Computed values

adsorbate-free Si(100) with buckled Si-Si dimers in a p(2×2) arrangement, surface Si atom (bonded to 3 Si, and to N of the adsorbate; 0.2 Å below the adsorbate-free surface's top heavy atom) beside intact adsorbed SiMe3(NMe2), surface concentration Γ = 0.85 nm⁻² | r2SCAN ΔSCF on r2SCAN+rVV10 geometries (remark: its lab check passed, but had no case like this) | binding energy E$_b$ of the silicon 2p3/2 level with respect to the vacuum level of the surface without adsorbates (calibrated to one measured line): 105.07 eV | Si 2p3/2 binding energy shift relative to the substrate peak: 0.82 eV | initial-state component of the Si 2p3/2 binding energy shift with respect to the substrate line: 0.74 eV | core-hole screening contribution to the Si 2p3/2 BE shift relative to the substrate signal: 0.08 eV
clean Ru(0001) surface, reaction RuO4 → RuO3* + O* at a full inhibitor layer of methanethiol (bound by MeSH → CH3S* + ½ H2; 6.3 per nm²), less one molecule per cell,, 1.57 nm² supercell, gas pressure 10 Pa | transition-state theory on optB88-vdW//r2SCAN+rVV10 (remark: not checked against measurements; from a constrained structure, not a true saddle; its electronic state is in doubt; the inhibitors move aside, over an unknown barrier; with estimated vibrations) | lg(r$_{net}$ / s⁻¹) per site, competing pathways excluded, T = 150 °C: 4.3 | lg(r$_{net}$ / s⁻¹) per site, competing pathways excluded, T = 250 °C: 4.3 | lg(r$_{net}$ / s⁻¹) per site, competing pathways excluded, T = 350 °C: 4.2
atomic Br adsorbed on fluorinated monoclinic HfO2(-111), with 18.3 F per nm², at an adsorbate coverage of 0.76 per square nanometre | HSE06-D3//r2SCAN+rVV10 (remark: not checked against measurements; the surface is metastable, as it has a lower form; a bond of the surface opens) | binding energy to the surface (negative if bound): -0.42 eV | adsorption energy per half Br$_2$ molecule consumed, free Br$_2$ as reference: 0.73 eV
titanium [P6$_3$/mmc, #194], interstitial F diffusion, along the fastest diffusion direction, nearly isotropic | r2SCAN + harmonic transition-state theory (remark: not checked against measurements) | common logarithm of the diffusion constant in m² s⁻¹ at 100 °C: -26.7 | common logarithm of the diffusion constant in m² s⁻¹ at 400 °C: -17.4 | common logarithm of the diffusion constant in m² s⁻¹ at 800 °C: -13.1 | diffusion activation energy Q (from the slope of the Arrhenius plot at 400 °C): 1.56 eV | common logarithm of the diffusion frequency factor D₀ in m²/s at 400 °C: -5.8
rock-salt SnSb [Fm-3m] | r2SCAN + Boltzmann transport with electron-phonon scattering (remark: this method missed its lab check on Hall coefficients for a constant mean free path; without dispersion, so weakly bound layers or chains may lie too far apart; the phonons aren't converged) | low-field Hall coefficient R$_0$ at T = 295 K: -1.73 ×10⁻¹⁰ m³/C | phonon-limited Hall mobility μ$_H$ at 295 K: 16 cm² V⁻¹ s⁻¹
Cu_3/SiO$_2$(101) (α-cristobalite, 2.4 OSiMe3 nm⁻², 2.4 OH nm⁻²), unreacted with the surface | r2SCAN+rVV10 (remark: this method missed its lab check; may include a change of the surface itself; an atom lies within the surface; the flat form isn't level) | energy of the heaped or upright form less the flat-lying form: -0.29 eV
the gas-phase dissociative electron attachment e⁻ + TiCl4 → TiCl3⁻ + Cl | PBE0-D3(BJ)//ωB97X-D3(BJ) (remark: not checked against measurements) | thermodynamic threshold (T = 0 K): 1.76 eV
the reaction AlH2(N(CH3)3)* → AlH2* + N(CH3)3* on Al/Sc-terminated Al3Sc(111) | rev-vdW-DF2 (remark: this method missed its lab check) | activation energy from the adsorbed reactant: 0.64 eV
Y-doped wurtzite AlN with Y on 50% of cation sites, fully relaxed, single Al$_{24}$Y$_{24}$N$_{48}$ SQS | LDA (remark: the same calculation in r2SCAN+rVV10 missed its lab check) | squared thickness-mode coupling factor k_t²: 24.5 %
gaseous Ni(CO)3(CNMe)⁺, doublet, cation of: tricarbonyl(methyl isocyanide)nickel | ωB97X-D3(BJ) | Hirshfeld partial charge on nickel: 0.12 e | Hirshfeld charge on each CO ligand: 0.18 e | Hirshfeld charge on the methyl isocyanide ligand: 0.33 e | Hirshfeld spin on Ni: 0.90 | sum of the C and O Hirshfeld spin populations in each carbonyl ligand: 0.02 | Hirshfeld spin population on the methyl isocyanide ligand: 0.04
tetragonal P42/nmc ZrO$_2$ with Ni substituting 6.25% of the cation sites and charge-compensating vacancies on 3.12% of the O sites, fully relaxed, single Zr$_{30}$Ni$_2$O$_{62}$ SQS | GGA-PBEsol (remark: not checked against measurements) | mean high-frequency relative permittivity: 5.61
cleavage by aqueous HCl of the Ti–N bond in a Ti(OH)$_3$-NH$_2$ cluster modeling the oxidized surface of titanium nitride, with 3 extra waters treated explicitly, 1 mol L⁻¹ preassembled etchant, metal first coordinates the incoming group | PBE0-D3(BJ)/SMD//B3LYP-D4 (remark: this method missed its lab check; includes the metal's uptake of water; the metal may hold too few waters) | reactant-complex free energy at 25 °C, referenced to the free reactants: -42.5 kJ mol⁻¹ | Gibbs free energy change at 25 °C from the separated reactants to transition state 1 (Ti-Cl bond-forming step): 59.0 kJ mol⁻¹ | free-energy difference at 25 °C (first intermediate, with the bond intact and a non-water entering group attached to the metal, minus separated reactants): 45.7 kJ mol⁻¹ | Gibbs energy ΔG at 25 °C of transition state 2 (2 hydrogen transfers) referenced to infinitely separated reactants: 46.4 kJ mol⁻¹ | second-intermediate free energy referenced to the free reactants (bond not yet broken, entering group other than water bonded to the metal, 25 °C): -35.3 kJ mol⁻¹ | G$_{rel}$ of the 3rd TS (Ti-N bond-breaking step, T = 25 °C, zero at isolated reactants): -1.4 kJ mol⁻¹